the gas-phase dissociation InMe2(dmp) → InMe2 + dmp, dmp: 3-dimethylaminopropyl by r2SCAN-D4//ωB97X-D3(BJ) (remark: not checked against measurements) -> bond dissociation energy at 0 K 2.94 eV
gas-phase dissociation CuCl(py) → Cu(py) + Cl, py: pyridine by PBE0-D3(BJ)//ωB97X-D3(BJ) (remark: not checked against measurements) -> bond dissociation energy at 0 K 4.96 eV
gas-phase dissociation C6H5I → C6H4I (SMILES Ic1[c]cccc1) + H, parent molecule: iodobenzene by B2GP-PLYP-D3(BJ)//ωB97X-D3(BJ) (remark: not checked against measurements) -> bond dissociation energy at 0 K 4.80 eV
gas-phase IrH homolysis to Ir and H by PBE0-D3(BJ)//ωB97X-D3(BJ) (remark: not checked against measurements; includes a large, rough spin-orbit shift) -> bond dissociation energy at 0 K 2.96 eV
unimolecular decomposition of POCl3(g) to POCl2(g) and Cl(g) by r2SCAN-D4//ωB97X-D3(BJ) (remark: not checked against measurements) -> bond dissociation energy at 0 K 3.56 eV
gas-phase dissociation ZrCl4(PMe3) → ZrCl3(PMe3) + Cl by ωB97M-V//ωB97X-D3(BJ) (remark: not checked against measurements) -> bond dissociation energy at 0 K 4.64 eV
gas-phase dissociation RhCp(CO)(OH2) → RhCp(OH2) + CO by ωB97M-V//ωB97X-D3(BJ) (remark: not checked against measurements; far from the other functionals) -> bond dissociation energy at 0 K 1.89 eV
gas-phase dissociation AlMe3(AsH3) → AlMe3 + AsH3 by ωB97M-V//ωB97X-D3(BJ) (remark: not checked against measurements) -> bond dissociation energy at 0 K 0.30 eV
the gas-phase dissociation GaMe2(O2CH) → GaMe2 + O2CH by ωB97M-V//ωB97X-D3(BJ) (remark: not checked against measurements) -> bond dissociation energy at 0 K 5.12 eV
gas-phase dissociation PGMEA → CH3OCH2CHCH3 + OAc, parent molecule: 1-methoxy-2-propyl acetate by ωB97M-V//ωB97X-D3(BJ) (remark: not checked against measurements) -> bond dissociation energy at 0 K 3.88 eV
Si + SiH3 dissociation channel of the isolated Si(SiH3) molecule by B2GP-PLYP-D3(BJ)//ωB97X-D3(BJ) (remark: not checked against measurements) -> bond dissociation energy at 0 K 2.46 eV
the gas-phase dissociation MoOS → MoO + S by B2GP-PLYP-D3(BJ)//ωB97X-D3(BJ) (remark: not checked against measurements) -> bond dissociation energy at 0 K 5.00 eV
reaction TiCl4(OH2)(g) → TiCl4(g) + H2O(g) by PBE0-D3(BJ)//ωB97X-D3(BJ) (remark: not checked against measurements) -> bond dissociation energy at 0 K 0.30 eV
gas-phase dissociation AuMe3 → AuMe2 + CH3 by B2GP-PLYP-D3(BJ)//ωB97X-D3(BJ) (remark: not checked against measurements) -> bond dissociation energy at 0 K 1.70 eV
reaction InH3(NH3)(g) → InH3(g) + NH3(g) by r2SCAN-D4//ωB97X-D3(BJ) (remark: not checked against measurements) -> bond dissociation energy at 0 K 0.75 eV
gas-phase dissociation Pt(CO)2(CNMe) → Pt(CO)2 + CNMe, CNMe: methyl isocyanide by r2SCAN-D4//ωB97X-D3(BJ) (remark: not checked against measurements) -> bond dissociation energy at 0 K 1.41 eV
gas-phase dissociation PhCOOH → C7H5O (SMILES O=[C]c1ccccc1) + OH, parent molecule: benzoic acid by ωB97M-V//ωB97X-D3(BJ) (remark: not checked against measurements) -> bond dissociation energy at 0 K 4.68 eV
gas-phase dissociation SnHMe → SnH + CH3 by CCSD(T)//ωB97X-D3(BJ) (remark: not checked against measurements) -> bond dissociation energy at 0 K 2.30 eV
unimolecular decomposition of CHClBr(g) to CHBr(g) and Cl(g) by B2GP-PLYP-D3(BJ)//ωB97X-D3(BJ) (remark: not checked against measurements; a ground state's spin is unsure) -> bond dissociation energy at 0 K 3.68 eV
unimolecular decomposition of GeH2Br2(g) to GeHBr2(g) and H(g) by CCSD(T)//ωB97X-D3(BJ) (remark: not checked against measurements) -> bond dissociation energy at 0 K 3.39 eV
gas-phase reaction Co(allyl) → Co + allyl by B2GP-PLYP-D3(BJ)//ωB97X-D3(BJ) (remark: not checked against measurements) -> bond dissociation energy at 0 K 1.83 eV
gas-phase dissociation SnMe(OMe)2 → SnMe(OMe) + OCH3 by r2SCAN-D4//ωB97X-D3(BJ) (remark: not checked against measurements) -> bond dissociation energy at 0 K 1.82 eV
unimolecular decomposition of AlCl3(NH3)(g) to AlCl2(NH3)(g) and Cl(g) by PBE0-D3(BJ)//ωB97X-D3(BJ) (remark: not checked against measurements) -> bond dissociation energy at 0 K 5.21 eV
gas-phase dissociation GaCl(NEt2) → Ga(NEt2) + Cl by PBE0-D3(BJ)//ωB97X-D3(BJ) (remark: not checked against measurements) -> bond dissociation energy at 0 K 2.55 eV